Simulation summary

formula, case, method, remark, result
clean anatase TiO₂(101) surface, "ordered monolayer of the sulfonic acid C10H5F17O3S (R-SO3H → RSO3* + H*, R = 1H,1H,2H,2H-perfluorodecyl, H* on a surface anion)", optB88-vdW on rev-vdW-DF2 geometries, this kind of calculation missed its lab check, "most stable coverage by energy per molecule (among 2.07, 2.58 and 3.45) 2.58 molecules/nm²"
2H-MoS₂ (P63/mmc) with a substitutional Nb_Mo density of 5.8×10²⁰ cm⁻³ (3.12% of the Mo sublattice), "bulk layered crystal, periodic array of neutral dopants, at the undoped r2SCAN+rVV10 lattice, no spin-orbit coupling", TASK on r²SCAN+rVV10 geometries, not checked against measurements, number of free holes contributed by each dopant atom 1
wurtzite BeO, interstitial Pt atom, r2SCAN meta-GGA, -, Bader charge on Pt for defect charge state q = -4 -3.06 e
amorphous InGaO_x (In/Ga = 1/2), "O atom (bonded to 3 Ga; 3.14 Å from the defect) at an O vacancy holding one H (charge -1; as H on metal; the missing O was bonded to 2 In and 2 Ga; nearest metals In at 1.8 Å, Ga at 2.0 Å, In at 2.1 Å, Ga at 2.5 Å and Ga at 3.7 Å)", r2SCAN meta-GGA, "such values missed their lab check; a learned potential made the glass; metals trap two of the electrons, and in HSE06 such forms are almost never as stable as charge +1", NQCC C_Q for ¹⁷O 6.44 MHz; ηQ 0.08
amorphous InGaO_x (In/Ga = 1/1), "In atom (bonded to 6 O; 2.66 Å from the defect) at an O vacancy (charge +2; the missing O was bonded to 3 In; nearest metals In at 2.7 Å, In at 2.7 Å, Ga at 2.8 Å, In at 2.9 Å and In at 3.2 Å)", r2SCAN meta-GGA, "not checked against measurements; a learned potential made the glass; without the cell's charged background, about 0.2 eV higher per unit of positive charge; with the core hole its sign may differ", "ΔEB(In 1s, initial state) with respect to the pristine-film In average 0.45 eV; ΔEB(In 1s, initial state) with respect to the same site in the defect-free cell 0.33 eV"
tetragonal (P42/nmc) Hf0.5Zr0.5O2 with Ge on 6.25% of the cation sites and Ce on 6.25% of the cation sites, "stress-free, one quasi-random Hf14Zr14Ge2Ce2O64 cell", r2SCAN meta-GGA, the same calculation in r2SCAN+rVV10 missed its lab check, "energy difference from the polar Pca2_1 phase, E − E(Pca2_1) -30.9 meV per formula unit"
amorphous GaZnO_x (Ga/Zn = 2/1), "O atom (bonded to 1 Ga and 2 Zn; 2.84 Å from the defect) at interstitial H (charge -1; as H on metal; nearest metals Zn at 1.6 Å, Zn at 1.7 Å, Zn at 2.8 Å, Ga at 3.0 Å and Zn at 3.1 Å)", HSE06 on r²SCAN geometries, such values missed their lab check; a learned potential made the glass; usually not the lowest form at this charge, NQCC C_Q for ¹⁷O 4.48 MHz
Ni(iPr-dad)2 adsorbed on Al-terminated NiAl(100), "iPr-dad: 1,4-diisopropyl-1,4-diazabutadiene", detailed balance with unit sticking on r²SCAN+rVV10//rev-vdW-DF2, the same calculation in rev-vdW-DF2 missed its lab check on binding energies, log10 of the desorption rate constant in s⁻¹ at 200 °C -17.4; log10 of the desorption rate constant in s⁻¹ at 300 °C -10.8; log10 of the desorption rate constant in s⁻¹ at 400 °C -6.2
oxygen in-diffusion at W(110), "the most weakly bound atom of an adsorbed layer of 10.5 O atoms/nm² (6 per cell), with the others left on the surface, from its most stable site on the surface to that up to 2.15 Å deep", rev-vdW-DF2 + harmonic transition-state theory, "not checked against measurements; rough, as the saddle is mainly a motion of other atoms; the saddle leads to a state with another adatom moved", rate constant at 200 °C expressed as log₁₀(k/s⁻¹) -27.4; rate constant at 300 °C expressed as log₁₀(k/s⁻¹) -20.4; rate constant at 400 °C expressed as log₁₀(k/s⁻¹) -15.4
GaN(101̄0) surface with one terminal Ga-F bond per top-layer Ga and one terminal N-H bond per top-layer N, "etch step *Ga + *NH + HF(g) + NH3(g) → *Ga-F + *NH-H + NH3(g) (HF splitting its H-F bond over Ga and NH, with NH3 as the proton's relay), 0.99 nm² cell", r²SCAN+rVV10, the saddle covers only a later part of the step, "Ga-F distance at the transition state (a bond that the reaction forms) 1.90 Å; N-H bond length at the saddle point, shorter of two new bonds 1.02 Å; N···H distance in the TS, longer of the two bonds that form 1.13 Å; scissile F–H bond length in the transition structure 2.39 Å; scissile N–H bond length in the transition structure 1.60 Å"
m-ZrO₂(1̄11) with a fluorinated surface holding 18.0 F atoms per nm², "etch step HBr(g) → Br (on 1 Zr) + H (on 1 O), with the surface's Zr-F and Zr-F formed, and O-Zr and Zr-F parted (HBr splitting its H-Br bond, starting over Zr and O), 1.33 nm² cell", r²SCAN+rVV10, "the surface is metastable, as it has a lower form", "highest occupied orbital energy of the initial slab on the absolute vacuum scale -9.62 eV; energy of the lowest unoccupied state of the initial slab, referenced to vacuum -4.91 eV; change in outward dipole moment per cell from the initial surface to the adsorbed products 0.04 e Å"
fluorinated m-HfO₂(001) with 7.6 bridging F/nm², "O atom (in C2H5O; bonded to C, and to Hf of the surface) of reacted Si(OEt)4 (split into C6H15O3Si (on Hf and O) and C2H5O (on Hf)), coverage 0.95 per nm²", PBEsol ΔSCF on r²SCAN+rVV10 geometries, "its lab check passed, but had no case like this; one of several forms of this termination; the surface is metastable, as it has a lower form; other products may be lower", "O 1s binding energy (referenced to the vacuum level of the adsorbate-free surface, calibrated to one measured line) 536.55 eV; O 1s binding energy shift relative to the substrate peak 0.04 eV"
gaseous WH4Cl2, -, ωB97X-D3(BJ), -, net dipole moment 0.42 D
gaseous ZrCl3(NiPr2)⁻, "doublet, anion of: trichloro(diisopropylamido)zirconium", ωB97X-D3(BJ), -, zero-point energy 5.385 eV
an O vacancy with added N near the interface of amorphous HfO2 on amorphous InGa3Zn2O8, 0.1 Å into the amorphous HfO2 from interface 2, HSE06 hybrid DFT, one site in one model; the defect moves or rebonds away from this site; a lower structure may be missing; the passivant doesn't stay bonded at the defect; includes a wider rearrangement of the stack; its depth differs with its charge; not checked against measurements, "binding energy Eb referenced to an isolated N atom, positive for a bound state, for the Fermi level at the valence band maximum of amorphous InGa₃Zn₂O₈ 7.13 eV"
scission of surface-bound Al(CH₃)₂F into surface-bound Al(CH₃)F and CH₃ on Pt(111), -, harmonic transition-state theory on r²SCAN+rVV10//rev-vdW-DF2, the same calculation in rev-vdW-DF2 missed its lab check on barriers; further bonds break past the saddle, log10 of the reactive sticking coefficient at 300 °C 0.0
bare Ta(110) surface, "surface Ta atom (bonded to 10 Ta, and to 2 C of the adsorbate; level with the adsorbate-free surface's top heavy atom; one of 2 alike) beside intact adsorbed hexafluoroacetylacetone (enol), coverage 0.81 per nm²", PBEsol ΔSCF on r²SCAN+rVV10 geometries, "its lab check passed, but had no case like this", "binding energy of the Ta 4f7/2 photoemission line (zero at the Fermi level, calibrated using one measured line) 21.93 eV; Ta 4f7/2 binding energy shift relative to the substrate peak 0.36 eV"
F-modified AlN(0001) surface (3 F per 4 top Al) after exchanging 4.0 N per nm² for 3 F each, "reaction N(surface) + 3/2 F2(g) → 3 F(surface) + 1/2 N2(g), 1.00 nm² cell", RPBE//r²SCAN+rVV10, "not checked against measurements; a rebuilt layer, which a real surface needn't reach; the polar slab has an unscreened field", mean differential reaction energy over the range from zero to this coverage -10.65 eV
amorphous InZnO_x (In/Zn = 1/1), "H atom (neighbours In at 1.80 Å (which has 5 O); nearest O at 2.74 and 2.76 Å) at interstitial H (charge -1; as H on metal; nearest metals In at 1.8 Å, In at 2.7 Å, Zn at 2.9 Å, In at 2.9 Å and Zn at 3.5 Å)", LAK on r²SCAN geometries, "such values missed their lab check, which had only other elements; a learned potential made the glass; the structure isn't a minimum in HSE06; usually not the lowest form at this charge", electric quadrupole coupling constant C_Q of the ²H nucleus 0.051 MHz; ηQ 0.02
"hydroxylated α-Al2O3(0001), with 15.3 bridging OH per nm²", "band of the bend of OH bonded to two Al (mixed with the bend of OH bonded to two Al and Ti; the 3rd highest in wavenumber of 3 such; 2 modes per cell) at the reacting site after the step O-SiMe3* + TiCl4 → O-TiCl3* + SiMe3Cl (earlier: SiMe3(NMe2) binds at O-H and loses NMe2 as HNMe2), 1.4 nm² cell", rev-vdW-DF2, "such values missed their lab check in r2SCAN+rVV10; the product may have lower forms; less sure, as it couples to atoms that were held", intensity-weighted average harmonic wavenumber 800 cm⁻¹
Ga₂O₃ in the amorphous phase, "O atom (bonded to 3 Ga; 2.66 Å from the defect) at an O vacancy holding two H (charge +2; as one H on metal and a hydroxyl; the missing O was bonded to 3 Ga; nearest metals Ga at 1.8 Å, Ga at 1.9 Å, Ga at 2.3 Å, Ga at 3.0 Å and Ga at 3.7 Å)", LAK on r²SCAN geometries, such values missed their lab check; a learned potential made the glass, NQCC C_Q for ¹⁷O 5.32 MHz
reaction Ir(C2H4)2(Cp)* → Ir(C2H4)(Cp)* + C2H4* on Ir(211) precovered with 1.6 (Cp) per nm², 1.82 nm² cell, harmonic transition-state theory on optB88-vdW//rev-vdW-DF2, "the same calculation in rev-vdW-DF2 missed its lab check on clean surfaces' barriers; may be too fast, as any rise to the separated fragments isn't counted", "log10 of the reactive sticking coefficient at 300 °C, neglecting site blocking by the layer 0.0"
Sb_C at a C dangling-bond site backed by three Si atoms near the SiO₂/4H-SiC{0001} interface, "1.0 Å into the 4H-SiC from interface 2, the C face, (000-1), of 4H-SiC against SiO2", r2SCAN meta-GGA, one site in one model; its depth differs with its charge; the same calculation in HSE06 missed its lab check, "trap energy ET − EV for the +1/0 transition, with EV of 4H-SiC 0.28 eV"
a single Ni adatom at an A step (with a square microfacet) of Rh(111), -, transition-state theory on RPBE with PBEsol's prefactor, the same calculation in r2SCAN+rVV10 missed its lab check on barriers, hop frequency per pathway on the terrace at 25 °C 9.2e+09 s⁻¹; hop frequency per pathway on the terrace at 100 °C 2.9e+10 s⁻¹; hop frequency per pathway on the terrace at 250 °C 1e+11 s⁻¹
amorphous WO3, "reaction W-O + H2O → W-OH + H-O of one molecule with one W-O bond, at one 1.94 Å bond picked as typical, with the attacked W bonded to 6 O, and the leaving O to 2 W at an angle of 121° to the bond", rev-vdW-DF2 on r²SCAN+rVV10 geometries, "not checked against measurements; a learned potential made the glass; other bonds change too; its cells are open ones, with large voids; the search is unsure in glasses with a metal", energy of the molecular precursor state relative to the gas-phase molecule plus the empty glass -0.79 eV
amorphous phase of In-Ga-Zn-O with 4:1:1 cation stoichiometry, "O atom (bonded to 1 In, 1 Ga and 2 Zn; 2.69 Å from the defect) at an O vacancy holding one H (charge +1; as H on metal; the missing O was bonded to 2 In, 1 Ga and 1 Zn; nearest metals Ga at 1.9 Å, In at 2.3 Å, Zn at 2.5 Å, In at 2.7 Å and In at 3.9 Å)", r2SCAN meta-GGA, "not checked against measurements; a learned potential made the glass; without the cell's charged background, about 0.2 eV higher per unit of positive charge; with the core hole its sign may differ", "ΔEB(O 1s, initial state) with respect to the pristine-film O average 0.55 eV; ΔEB(O 1s, initial state) with respect to the same site in the defect-free cell 0.28 eV"
an O vacancy with added N near the interface of amorphous ZrO2 on amorphous Al2O3, 0.1 Å into the amorphous Al2O3 from interface 1, r2SCAN meta-GGA, one site in one model; the same calculation in HSE06 missed its lab check, Fermi level above the amorphous ZrO₂ VBM at which charge states +2 and 0 have equal formation energy 1.10 eV; Fermi level above the amorphous ZrO₂ VBM at which charge states 0 and -1 have equal formation energy 1.60 eV
interstitial O at the interface between SiO₂ and Si₀.₇₅Ge₀.₂₅(001) strained to the Si lattice, "1.8 Å into the Si0.75Ge0.25 from interface 1, bonded to 2 Si at charge 0, bonded to 2 Si at charge -2", TASK, one site in one model; one charge is only metastable; its rebonding leaves an atom further out short of a bond; its depth differs with its charge; the same calculation in HSE06 missed its lab check, defect transition level (-1/-2) above EV of Si₀.₇₅Ge₀.₂₅ 0.95 eV
Ge vacancy near the SiO₂/Ge(001) interface, "0.8 Å into the Ge from interface 1, at a site bonded to 2 Ge + 2 O", HISS, one site in one model; a nearby site is lower; a lower state of another sort isn't counted; includes a wider rearrangement of the stack; the carrier is trapped on other atoms nearby; not converged with the cell's size; the same calculation in HSE06 missed its lab check, "disproportionation energy U_eff for 2 D^q → D^(q+1) + D^(q−1), q = -1 0.48 eV"
second transition state in the aqueous oxidation of the Si-Si bond of SiH3-SiH3 (a cluster model of silicon) by HO2⁻, "1 further explicit water, etchant at 1 mol/L, multistep oxidation; at this point: Si-O forms, Si-Si breaks and O-O breaks", B3LYP-D4/C-PCM, -, distance between the central Si and the leaving Si 2.473 Å; absolute value of the imaginary frequency 453 cm⁻¹; bond-forming Si–O distance 2.532 Å; angle between the incoming and leaving groups at the reaction center 41 degrees
the reaction Si2H6* → 2 SiH3* on Si-terminated Mo3Si(110) precovered with 7.4 Br per nm², 1.35 nm² cell, optB88-vdW//rev-vdW-DF2, "the same calculation in rev-vdW-DF2 missed its lab check on clean surfaces' barriers; the saddle has no imaginary mode on a rigid slab; the layer rearranges into a higher form than its reference, and a lower one may exist; the saddle is mainly another motion than the bond's breaking; it binds differently on the clean surface; the clean surface's value is doubtful", "change in transition-state energy from the clean surface, with both energies relative to the gas 4.60 eV"
Ti–N bond scission by HCl(aq) in the TiF₃-NHTi(OH)₃ cluster model of an oxidized Ti nitride surface, "3 further explicit waters, etchant at 1 mol/L, its parts already together, a path on which the metal first binds the new group", ωB97M-V/C-PCM//B3LYP-D4, "this method missed its lab check; the metal has fewer neighbors than in many solids, so may react far more easily than its film; the metal may hold too few waters; ωB97M-V's barriers on metals are below measured ones; forms with a further bridge, which can be much lower, were left out", "effective activation Gibbs energy at 25 °C (maximum rise above the lowest preceding minimum, reactants included) 35.6 kJ mol⁻¹; log10 k (Eyring, per bond, k in s⁻¹, 25 °C, 1 M preassociated etchant) 6.6"